First-principles data

a-HfO2 with an OH site density of 6.7 sites/nm², reaction MoCl5 → MoCl4* + Cl* at a full inhibitor layer of 3-hexyne (bound by hexyne + H* → C6H11*; 2.5 per nm²), 1.19 nm² periodic slab model by r2SCAN+rVV10 (remark: an unconfirmed saddle; includes a rearrangement of the surface; one patch of a glass that a learned potential made) => q_Bader of the reacting Hf atom at the transition state 2.69 e, q_Bader of the reacting O atom at the transition state -1.33 e, q_Bader of the reacting Mo atom at the transition state 1.88 e, q_Bader of the reacting Cl atom at the transition state -0.57 e
silanol-terminated SiO2(101) in the α-cristobalite structure, α_OH = 4.9 OH/nm² (single silanols only), reaction O-HfCl3* + iPrOH → O-HfCl2(OiPr)* + HCl (co-reactant's ligand exchange; following O-H* + HfCl4 → O-HfCl3* + HCl; the grafted Hf is bonded to one O and one OH of the surface), 1.63 nm² simulation cell by r2SCAN+rVV10 => Bader charge of reacting Hf (TS) 2.61 e, Bader charge of reacting Cl (TS) -0.69 e, Bader charge of reacting O (TS) -1.21 e, Bader charge of reacting H (TS) 0.58 e